compound & case & functional & remark & result \\
\hline
amorphous SiO$_2$ grafted with 4.1 Si-CH$_3$ per nm² & recoil ejection of Si from the surface, 1.45 nm² slab at 0 K, Si launched at 28.22 eV along the outward normal from 5.60 Å below the top atom, 4 bonds to substrate O, single run & r2SCAN molecular dynamics & a learned potential made the glass & F$_{restoring}$ on Si at t = 38.49 fs 3.39 eV/Å; F$_{restoring}$ on Si at t = 47.49 fs 2.30 eV/Å; F$_{restoring}$ on Si at t = 57.99 fs 1.56 eV/Å; F$_{restoring}$ on Si at t = 71.49 fs 0.55 eV/Å; F$_{restoring}$ on Si at t = 86.49 fs 0.50 eV/Å; F$_{restoring}$ on Si at t = 101.49 fs 0.29 eV/Å \\
amorphous form of InGaZnO$_4$ & H atom (neighbours Ga at 1.70 Å (which has 5 O), In at 1.88 Å (4 O); nearest O at 2.31 and 2.37 Å) at an O vacancy with one H 2.9 Å away (charge 0; as H on metal; the missing O was bonded to 3 In and 1 Ga; the metals nearest to the vacant site are In at 1.8 Å, In at 2.2 Å, Ga at 2.2 Å, In at 3.4 Å and In at 3.6 Å) & r2SCAN & a learned potential made the glass; it may ionize in a larger cell; this form is never the stable one in HSE06 & s-channel spin population in the atom's projector augmented-wave sphere 0.039 electrons \\